1. LiVO3·H2O (P21, #4): r²SCAN volume per atom 10 Å3/atom
2. NaVN2 (Cmce): r²SCAN volume per atom 15 Å3/atom